| Formula | Case | Theory | Remark | Result |
|---|---|---|---|---|
| Cu at the Σ5 (001) twist grain boundary in fcc Ir | 1.35 solute atoms per nm² | DFT-PBEsol | the same calculation in r2SCAN missed its lab check | energy change on moving the solute from its most stable bulk Ir site to the most stable segregation site (negative if bound) -0.26 eV |
| O diffusion along the coincidence interface of Ir(111) with β-Si₃N₄(0001) | matched at 25:3 surface cells, rotated by 30°, Si3N4 strained by 3.2% and 3.2% | RPBE | the same calculation in r2SCAN missed its lab check; an idealized interface; metastable, as the host can rebuild around the defect; some host atoms leave their sites in the lowest form | energy change on segregation from the lowest-energy site in bulk Ir (negative if energetically favourable) -3.60 eV |
| diffusion of Th along the coincidence interface between Ir(111) and Ti-terminated TiN(111) | matched at 16:13 surface cells, rotated by 13.9°, TiN strained by 0.8% and 0.8% | DFT-PBEsol | the same calculation in r2SCAN missed its lab check; an idealized interface | energy change on segregation from the lowest-energy site in bulk Ir (negative if energetically favourable) -0.72 eV |